Calculated properties

Task: estimate the B3LYP-D4/C-PCM result for the first intermediate in the aqueous cleavage of the Si-Ge bond of SiH₃-GeH₃ (a cluster model of SiGe) by OH⁻ with N(CH₃)₄⁺ (3 further explicit waters, etchant at 1 mol/L, its parts already together, associative path; at this point: adduct).
Answer: Si-Ge distance (bond to the leaving group) 2.783 Å, Si-O distance (new bond) 1.781 Å and angle between the new bond and the bond to the leaving group 175 degrees

Task: estimate the B3LYP-D4/C-PCM result for the second transition state of water attack on the SiGe model cluster SiF₃-Ge(GeH₃)₃ in aqueous solution (Si–Ge cleavage pathway) (3 further explicit waters, in pure water, associative path; at this point: Si-Ge breaks).
Answer: Si-Ge distance (bond to the leaving group) 3.176 Å and magnitude of the imaginary frequency 76 cm-1

Task: estimate the B3LYP-D4/C-PCM result for the second transition state in the aqueous cleavage of the Si-Ge bond of SiF3-Ge(GeH3)3 (a cluster model of SiGe) by OH⁻ (3 further explicit waters, etchant at 1 mol/L, associative path; at this point: Si-Ge breaks).
Answer: Si-Ge distance (bond to the leaving group) 3.202 Å and magnitude of the imaginary frequency 58 cm-1

Q: What does B3LYP-D4/C-PCM give for the second intermediate in the aqueous oxidation of the Si-Ge bond of SiH(OH)2-GeH3 (a cluster model of SiGe) by H2O2 with F⁻ (3 further explicit waters, etchant at 1 mol/L, its parts already together, multistep oxidation; at this point: with the bond broken and a new group on the center)?
A: The Si-Ge distance (bond to the leaving group) is 6.043 Å, the Si-F distance (new bond) is 1.624 Å and the angle between the new bond and the bond to the leaving group is 116 degrees.

Q: What does B3LYP-D4/C-PCM give for the second TS in the aqueous Si-Ge bond-breaking reaction between HF and the SiH₂(GeH₃)-GeH₃ cluster model of SiGe (2 further explicit waters, etchant at 1 mol/L, associative path; at this point: Si-Ge breaks and H transfer)?
A: The Si-Ge distance (bond to the leaving group) is 2.834 Å and the magnitude of the imaginary frequency is 115 cm-1.

Q: What does B3LYP-D4/C-PCM give for the first intermediate in the aqueous cleavage of the Si-Ge bond of SiH(GeH3)(OH)-GeH3 (a cluster model of SiGe) by water (helped by NH3) (3 further explicit waters, etchant at 1 mol/L, associative path; at this point: adduct)?
A: The Si-Ge distance (bond to the leaving group) is 2.610 Å.

Q: What does B3LYP-D4/C-PCM give for the second transition state in the aqueous oxidation of the Si-Ge bond of Si(OH)2F-GeH3 (a cluster model of SiGe) by peracetic acid (3 further explicit waters, etchant at 1 mol/L, multistep oxidation; at this point: Ge-O forms, Si-Ge breaks, O-O breaks and H transfer)?
A: The Si-Ge distance (bond to the leaving group) is 2.480 Å and the magnitude of the imaginary frequency is 446 cm-1.

Task: estimate the B3LYP-D4/C-PCM result for the second transition state of Si-Ge bond rupture in Si(GeH₃)₃-GeH₃, modelling SiGe, by HF₂⁻(aq) with NH₄⁺(aq) (3 further explicit waters, etchant at 1 mol/L, its parts already together, direct path with no adduct; at this point: H transfer).
Answer: Si-Ge distance (bond to the leaving group) 3.969 Å and magnitude of the imaginary frequency 1156 cm-1

Q: What does B3LYP-D4/C-PCM give for the first activated complex in the rupture of the Si–Ge linkage of SiH(GeH₃)₂-GeH₃ (cluster representing SiGe) by H2O with the participation of H₃PO₄ in the aqueous phase (3 further explicit waters, etchant at 1 mol/L, direct path with no adduct; at this point: Si-O forms, Si-Ge breaks and 2 H transfers)?
A: The Si-Ge distance (bond to the leaving group) is 3.210 Å, the magnitude of the imaginary frequency is 68 cm-1, the Si-O distance (forming bond) is 1.744 Å and the angle between the forming bond and the bond to the leaving group is 175 degrees.

Task: estimate the B3LYP-D4/C-PCM result for the first transition state in the aqueous cleavage of the Si-Ge bond of SiH2(GeH3)-GeH3 (a cluster model of SiGe) by HF2⁻ (4 further explicit waters, etchant at 1 mol/L, associative path; at this point: Si-F forms and 2 H transfers).
Answer: Si-Ge distance (bond to the leaving group) 2.458 Å, magnitude of the imaginary frequency 148 cm-1, Si-F distance (forming bond) 2.170 Å and angle between the forming bond and the bond to the leaving group 177 degrees

Q: What does B3LYP-D4/C-PCM give for the third transition state in the aqueous cleavage of the Si-Ge bond of SiH(GeH3)(OH)-GeH3 (a cluster model of SiGe) by HF2⁻ with NH4⁺ (3 further explicit waters, etchant at 1 mol/L, its parts already together, associative path; at this point: 3 H transfers)?
A: The Si-Ge distance (bond to the leaving group) is 4.125 Å and the magnitude of the imaginary frequency is 1112 cm-1.